First-principles data

amorphous zinc tin indium oxide (Zn<sub>0.58</sub>Sn<sub>0.26</sub>In<sub>0.16</sub>O<sub>1.34</sub>) by r2SCAN with HSE06's shift (remark: a learned potential made the glass) → refractive index at 633 nm 2.088
amorphous Sn67In33 oxide by r2SCAN with HSE06's shift (remark: a learned potential made the glass) → refractive index at 633 nm 2.094
amorphous silicon-carbon (91 at.% Si and 9 at.% C, ρ = 2.246 g/cm³) by r2SCAN with HSE06's shift (remark: a learned potential made the glass; this method failed a lab check: refractive index) → refractive index at 633 nm 4.209
amorphous zinc indium tin oxide (Zn<sub>0.47</sub>In<sub>0.28</sub>Sn<sub>0.25</sub>O<sub>1.39</sub>) by r2SCAN with HSE06's shift (remark: a learned potential made the glass) → refractive index at 633 nm 2.108